{"formula": "diamond (carbon)", "case": "single vacancy paired with a single vacancy, charge 0, spin 1, about C2 symmetry, nucleus: C with 4 C at 1.54 to 1.57 Å, 3.86 Å from the atom with the most spin, mean of 2 alike", "xc": "r2SCAN on HSE06 geometries", "remark": "the ground state is unsure; may be spin-contaminated", "Voronoi spin population of the atom [electrons]": 0.028}
{"formula": "gaseous tetrakis(ethylmethylamido)titanium (Ti(NEtMe)4)", "case": "C atom (bonded to 2 H, N and C; one of 4 alike), gas phase, single molecule", "xc": "RPBE ΔSCF on r2SCAN+rVV10 geometries", "C 1s BE (vs. E_vac, one-point calibration to experiment) [eV]": 290.68, "ΔE_B(C 1s) relative to C bound to 4 H in CH₄(g) [eV]": -0.16}
{"formula": "β-phase Si₃N₄(0001) covered by 6.0 OH and 6.0 NH per nm²", "case": "bis(ethylcyclopentadienyl)ruthenium adsorbed on a full inhibitor layer of (dimethylamino)trimethylsilane (bound by SiMe3(NMe2) + H* → SiC3H9* + C2H7N; 2.0 per nm²), simulation cell cross-section 1.50 nm²", "xc": "r2SCAN+rVV10", "remark": "the slab has a lower form", "d(Ru_mol···H_inh), shortest [Å]": 3.13, "h(Ru) of the precursor above the uppermost heavy atom of the unperturbed layer [Å]": 3.5, "net Bader charge on the adsorbed molecule [e]": 0.01}
{"formula": "reaction CH* → C* + H* on Si-terminated TiSi(210) (axes b < c < a)", "xc": "rev-vdW-DF2", "r(C···H) of the scissile bond in the transition structure [Å]": 1.68, "absolute value of the transition-state imaginary frequency, frozen slab [cm⁻¹]": 1118, "q_ads(TS), net Bader charge [e]": -1.70, "ZPE correction to the forward barrier [eV]": -0.13}
{"formula": "hexagonal pentatitanium trisilicide (Ti₅Si₃)", "sg": "P6₃/mcm", "case": "W in an interstitial position", "xc": "r2SCAN meta-GGA", "remark": "not checked against measurements; it pushes an atom of Si off its site", "dissolution energy of W, referenced to bulk W [eV]": 3.14}
{"formula": "4H-SiC:Sn (P63mc, [Sn] = 3.0×10²¹ cm⁻³, 6.25% of C sites)", "case": "neutral dopant in a periodic supercell, hexagonal site with 4 Si neighbors, undoped r2SCAN lattice parameters, 3m site symmetry, without SOC", "xc": "r2SCAN meta-GGA", "remark": "not checked against measurements; another form is close in energy, and other methods may prefer it; the doped cell is a semimetal", "ΔE_V on doping (host-core aligned) [eV]": -0.339, "Bloch spectral weight of the VB edge [%]": 69, "atom-projected weight of Sn at the valence band edge E_V [%]": 0.5}
{"formula": "amorphous form of InGaZnO₄", "case": "O atom (bonded to 2 In, 1 Ga and 1 Zn; to 1 In and 2 Ga without the defect; 2.39 Å from the defect) at an O vacancy holding one H (charge -1; as H on metal; the missing O was bonded to 1 In and 2 Ga; nearest metals Ga at 1.5 Å, Zn at 1.6 Å, Zn at 2.3 Å, Ga at 2.5 Å and Ga at 3.0 Å)", "xc": "HSE06 on r2SCAN geometries", "remark": "such values missed their lab check; a learned potential made the glass; metals trap two of the electrons, and in HSE06 such forms are almost never as stable as charge +1", "¹⁷O NMR quadrupolar coupling parameter C_Q [MHz]": -3.75}
{"formula": "the gas-phase reaction SbI3 + NH3 → SbI2(NH2) + HI", "xc": "transition-state theory on r2SCAN-D4//ωB97M-V", "remark": "not checked against measurements; the saddle lies below the separated products; the barrier from the reactants' complex may be much higher", "log10 of the reaction frequency per molecule (s⁻¹) in 100 Pa of co-reactant at 200 °C": -4.0, "log10 of the reaction frequency per molecule (s⁻¹) in 100 Pa of co-reactant at 300 °C": -2.8, "log10 of the reaction frequency per molecule (s⁻¹) in 100 Pa of co-reactant at 400 °C": -1.9}